With SOGGA, we obtain for a SnPb5S4Se2(10-10) slab (space group P-3m1) (d_slab = 7.3 Å) an ionization potential (IP) of 4.9 eV.
Calculations on ordered Sn0.5Ge0.5S0.5Te0.5 (space group Pm) with HISS yield a calculated direct band gap of 1.224 eV and a directionally averaged hole effective mass (harmonic mean) of 0.248 m_0.
With HSE06 hybrid DFT, we obtain for Cr substituting for Nb in Nb2C (space group Pbcn) (1 in 16) a near-Fermi-level density of states (DOS, window half-width ≈ 0.4 eV) of 0.312 states/eV per atom.
Calculations on N substituting for O in Sr2CuO2Cl (space group R-3m) (1 in 8) with PBEsol+U+D3 yield a cell spin magnetic moment of 1 μB and a maximum site-projected spin moment of 0.530 μB.
Calculations on a Sn8AgAu6(10-11) slab (space group R-3) (d_slab = 13.1 Å) with HISS (remark: doubtful) yield a near-Fermi-level density of states (DOS, window half-width ≈ 0.2 eV) of 0.302 states/eV per atom.
Calculations on a sulfur dopant on a tellurium site in chalcopyrite InCuTe2 (1 in every 16 substituted) with r2SCAN meta-GGA yield a calculated largest gap near EF of 0.369 eV and a calculated E_gap (HOMO-LUMO) of 0.369 eV. In experiments on undoped InCuTe2 (chalcopyrite, I-42d), the band gap is 0.95 eV (298 K).
Calculations on a neutral carbon interstitial in Bi5Ba8Te (space group I-4) (28-atom simulation cell) with r2SCAN meta-GGA yield a max. displacement of host atoms of 0.470 Å.
Calculations on a silver dopant on a copper site (site 2 of 2) in ZnCu2SiS4 (space group Pc) (1 in every 8 substituted) with PET-MAD-S 1.6+D3(BJ) (machine-learned potential) yield an energy of substitution of 0.5 eV.